Simulation summary

## Ca2 Ir3 Rh1 Sn4 (P-4m2)
DFT-LDA results
electronic DOS in a window of about ±0.4 eV centered on the Fermi energy: 0.508 states/eV per atom

## Ag1 Mg4 Sc3 (P4/mmm), substitutional Cd impurity at the Sc site (Cd_Sc) (14-fold site), 1 in 12
DFT (PBEsol) results
substitution energy E_sub: -0.2 eV

## Ag1 Pd3 Ti2 (P4mm), substitutional Zn impurity at the Ag site (Zn_Ag), 1 in 4
r2SCAN meta-GGA results
lattice parameter along the a axis: 3.304 Å
cell parameter along the c axis: 8.528 Å
average distance from the dopant site to its 10 nearest neighbors: 2.745 Å
per-atom volume change ΔV/V0: -0.871 %

## Ba1 Cu1 Zn2 (R-3m)
DFT (PBEsol) results
electronic DOS in a window of about ±0.2 eV centered on the Fermi energy: 0.658 states/eV per atom
mean Fermi speed: 5.067 10⁵ m/s
G_VRH: 16.35 GPa
E_Hill: 44.05 GPa
elastic stiffness c11: 105.1 GPa
elastic stiffness c12: 39.08 GPa

## AuCr4GaS8 (F-43m), Co substituting for Au, 1 in 4
r2SCAN meta-GGA results
remark: not the ground state; doubtful
spin polarization P close to the Fermi level: -27.07 %

## PtPd3Ni4Si8 (Pm)
r2SCAN+SOC results
electronic DOS in a window of about ±0.4 eV centered on the Fermi energy: 0.258 states/eV per atom

## Ge1 O1 Se2 Sr1 (P212121), substitutional Ca impurity at the Sr site (Ca_Sr), 1 in 8
DFT (PBEsol) results
substitution energy E_sub: 0.3 eV

## Ag1 Ga3 Pd1 Rh1 Y3 (P-6)
HSE06 hybrid DFT results
theoretical Eg: 0.0 eV

## Cd2 Mg1 S1 Te2 (11-20) (P3m1), 11.0 Å film
HSEsol results
theoretical direct band gap: 2.235 eV

## C3 Nb4 Ta1 V1 (P3m1)
r2SCAN meta-GGA results
lattice parameter along the a axis: 3.096 Å
cell parameter along the c axis: 14.69 Å

## Mg5 Zn1 (11-20) (P-6m2), 6.3 Å film
r2SCAN+D3(BJ) results
remark: doubtful: it includes the strain energy of another functional's geometry
E_surf: 0.9 J m⁻²

## As1 Sc2 (P-62m), neutral C at an interstitial site (C_i), 27-atom cell, Sc-rich
GAM results
remark: doubtful: it includes the strain energy of another functional's geometry
formation energy E_f: 1.7 eV

## Rh3 Sc2 Sn2 (Cm)
PET-OMat-S (machine-learned potential) results
V/N: 19 Å3/atom

## In4 S1 Se3, substitutional Sb impurity at the Se site (Sb_Se) (site 3 of 3) in a sheet, 1 in 12
HSE06 hybrid DFT results
theoretical widest band gap in the vicinity of the Fermi level: 1.153 eV
theoretical energy gap between occupied and unoccupied states: 0.847 eV
total spin magnetic moment of the cell: 1 μB
maximum site-projected spin moment: 0.382 μB

## Al1 O6 Ta1 Zr1 (100) (P42nm), 9.3 Å film
HSE06 hybrid DFT results
ionization energy: 8.8 eV

## As4 Be1 Sn2 Zn1 (I-4)
DFT (PBEsol) results
Debye temperature ΘD from the average sound velocity: 303.4 K